DFT results

Within r²SCAN on r²SCAN+rVV10 geometries, intact adsorbed SiH3Cl on Ru(0001) surface with a 1/4 ML p(2×2) oxygen adlayer in hcp hollow sites (θ = 0.99 nm⁻²) (remark: at best metastable, as a reacted form is lower) is found to have a work function Φ of the adsorbate/substrate system of 4.52 eV. Within r²SCAN on r²SCAN+rVV10 geometries, intact adsorbed CH2 on Ir(111) with one fcc-bound O atom per four top-layer Ir atoms (2×2 periodicity) (θ = 0.98 nm⁻²) (remark: partly dissociated, with a bond stretched by over 18%; at best metastable, as a reacted form is lower) is found to have a work function Φ of the adsorbate/substrate system of 5.37 eV. Within r²SCAN on r²SCAN+rVV10 geometries, the adsorbed product of the step Hf(NMe2)4 → Hf(NMe2)3* + NMe2* on adsorbate-free Mo(110) (θ = 0.89 nm⁻²) (remark: the product may have lower forms) is found to have a work function Φ of the adsorbate/substrate system of 2.98 eV.